DFT results

Q: What does MACE-MPA-0 (machine-learned potential) give for neutral Ga on the Al site (GaAl) in AlGaIn₂As₄ (R3m) (32-atom cell, μi = μi(pure element))?
A: The energy of formation is 0.25 eV.

Task: estimate the DFT-PBEsol result for a neutral S vacancy (VS) (next to 2 Co) in CoYbCsS₃ (Cmcm) (36-atom cell, μi = μi(pure element)).
Answer: energy of formation 2.22 eV

Task: estimate the r2SCAN+D3(BJ)-ATM result for a neutral Al vacancy (VAl) in Al₂ZnPdSc₄ (R3̄m) (32-atom cell, μi = μi(pure element)).
Answer: energy of formation 1.56 eV

Task: estimate the SCAN+rVV10 result for neutral Zn on the W site (ZnW) in Zn₆W (Fm3̄m) (28-atom simulation cell, Zn-rich chemical potentials) (remark: doubtful: it includes the strain energy of another functional's geometry).
Answer: energy of formation 1.55 eV

Task: estimate the rev-vdW-DF2 result for a neutral Se vacancy (site 1 of 5) in NbW3Se5Te3 (Cm) (24-atom cell, from the pure elements) (remark: doubtful: it includes the strain energy of another functional's geometry).
Answer: energy of formation 3.25 eV

Q: What does r2SCAN+SOC give for a neutral Pd interstitial in La5Pd2Ga (Fmmm) (32-atom cell, from the pure elements) (remark: doubtful: it includes the strain energy of another functional's geometry)?
A: The energy of formation is -0.91 eV.

Task: estimate the AM05 result for a neutral Ba vacancy (VBa) (site 2 of 2) in Sn₂CaBa₃O₉ (P3̄m1) (30-atom cell, μi = μi(pure element)) (remark: doubtful: it includes the strain energy of another functional's geometry).
Answer: energy of formation 9.20 eV

Task: estimate the DFT-PBEsol result for neutral Zr on the Hf site (ZrHf) in Pd₉ZrHf₂ (P4/mmm) (24-atom cell, μi = μi(pure element)).
Answer: energy of formation 0.19 eV

Q: What does DFT-HSE06 give for neutral S on the Te site (STe) (site 1 of 2) in Zn₈S₅SeTe₂ (P3m1) (64-atom cell, μi = μi(pure element))?
A: The energy of formation is -1.02 eV.

Task: estimate the DFT-HSE06 result for a neutral La vacancy (VLa) (site 2 of 2) in In₄La₃Mg₂ (C2/m) (36-atom cell, μi = μi(pure element)) (remark: doubtful: it includes the strain energy of another functional's geometry).
Answer: energy of formation 2.85 eV

Q: What does DFT (LDA) give for a neutral Ag vacancy (VAg) (next to 4 Te) in Ag₅AuTe₈ (I4̄) (28-atom cell, μi = μi(pure element)) (remark: doubtful: it includes the strain energy of another functional's geometry)?
A: The energy of formation is 0.29 eV.

Task: estimate the DFT-r2SCAN result for neutral Hg on the Zn site (HgZn) in ZnHgCd₂S₄ (Pmm2) (32-atom cell, μi = μi(pure element)).
Answer: energy of formation 1.50 eV

Task: estimate the DFT-r2SCAN result for a neutral N-on-C antisite (next to 6 Ti) in HfTi2C2N (P3m1) (54-atom cell, from the pure elements).
Answer: energy of formation -1.70 eV

Q: What does DFT-PBEsol give for a neutral Ga vacancy (VGa) (next to 2 Ga) in Ga₃Ca₃Si (P1̄) (28-atom cell, μi = μi(pure element))?
A: The energy of formation is 1.41 eV.

Q: What does N12 give for a neutral Nb vacancy (VNb) in Nb₂Ti₅HfN₈ (I4/mmm) (32-atom cell, μi = μi(pure element)) (remark: doubtful: it includes the strain energy of another functional's geometry)?
A: The energy of formation is 2.54 eV.

Q: What does PET-OMat-S+D3(BJ) (machine-learned potential) give for a neutral native Y interstitial (Yᵢ) in Sc₄Y₃N₇ (R3̄m) (42-atom cell, μi = μi(pure element)) (remark: doubtful: a label or description may not fit the structure that was computed)?
A: The energy of formation is 5.74 eV.

Q: What does DFT-PBEsol give for a neutral H vacancy (VH) (2-fold site) in Ti₂Ca₂BaH₁₄ (I4/mmm) (38-atom cell, μi = μi(pure element))?
A: The energy of formation is 0.93 eV.

Task: estimate the PET-OMAD-S (machine-learned potential) result for neutral Al on the Nb site (AlNb) (15-fold site) in AlNb₃C (Cmcm) (30-atom cell, μi = μi(pure element)).
Answer: energy of formation 1.09 eV

Q: What does optB88-vdW give for a neutral Al vacancy (VAl) (site 1 of 2) in Al₃NiRh₂Zr₂Hf (Cm) (27-atom cell, μi = μi(pure element)) (remark: doubtful: it includes the strain energy of another functional's geometry)?
A: The energy of formation is 2.61 eV.

Q: What does DFT-HSE06 give for a neutral Ti vacancy (VTi) in Al₆CrTi (P4/mmm) (32-atom cell, μi = μi(pure element)) (remark: doubtful: it includes the strain energy of another functional's geometry)?
A: The energy of formation is 2.59 eV.

Task: estimate the r2SCAN+rVV10 result for neutral Zn on the Cd site (ZnCd) (site 3 of 5) in Zn₂Cd₅S₆Se (R3m) (42-atom cell, μi = μi(pure element)) (remark: doubtful: it includes the strain energy of another functional's geometry).
Answer: energy of formation -0.27 eV

Q: What does PET-OMat-S (machine-learned potential) give for a neutral Sn vacancy (VSn) (8-fold site) in Sn₂Au₃Sr (P1̄) (24-atom cell, μi = μi(pure element))?
A: The energy of formation is 1.15 eV.

Q: What does SevenNet-l3i5 (machine-learned potential) give for a neutral native C interstitial (Cᵢ) in Al₂TaHf₃C₂ (P3m1) (32-atom cell, μi = μi(pure element))?
A: The energy of formation is 0.00 eV.

Q: What does DFT-r2SCAN give for a neutral Al vacancy (site 4 of 5) in Ga2Al5As4Sb3 (R3m) (42-atom cell, from the pure elements) (remark: doubtful)?
A: The energy of formation is 3.98 eV.

Q: What does DFT-r2SCAN give for neutral Co on the Mo site (CoMo) in Co₅Mo (R3̄c) (36-atom simulation cell, Mo-rich chemical potentials)?
A: The energy of formation is -0.86 eV.

Task: estimate the r2SCAN+D3(BJ)+SOC result for neutral Sb on the P site (SbP) in GaInPSb (I2₁2₁2₁) (32-atom cell, μi = μi(pure element)) (remark: doubtful: it includes the strain energy of another functional's geometry).
Answer: energy of formation 0.52 eV

Q: What does MACE-MPA-0 (machine-learned potential) give for a neutral O vacancy (VO) (site 1 of 3) in La₆CO₅ (C2/m) (36-atom cell, μi = μi(pure element))?
A: The energy of formation is 6.47 eV.

Q: What does PET-OMat-S (machine-learned potential) give for a neutral Se-on-Te antisite in HfTiSe2Te2 (P-3m1) (54-atom cell, from the pure elements) (remark: doubtful: it includes the strain energy of another functional's geometry)?
A: The energy of formation is -0.88 eV.

Task: estimate the DFT (LDA) result for a neutral Cd vacancy (VCd) (site 6 of 6) in HgCd₆S₅Se₂ (R3m) (42-atom cell, μi = μi(pure element)) (remark: doubtful: it includes the strain energy of another functional's geometry).
Answer: energy of formation 4.09 eV

Q: What does DFT-r2SCAN give for a neutral Bi vacancy in In3BiTe4 (I4/mmm) (32-atom cell, from the pure elements)?
A: The energy of formation is -0.15 eV.

Q: What does DFT-r2SCAN give for a neutral Rh-on-V antisite in V2Rh9Al (P4/mmm) (48-atom cell, from the pure elements)?
A: The energy of formation is 1.96 eV.

Q: What does PET-OMAD-S (machine-learned potential) give for a neutral Pb vacancy (next to 6 S) in Pb3S2Se (P4/mmm) (24-atom cell, from the pure elements)?
A: The energy of formation is 2.31 eV.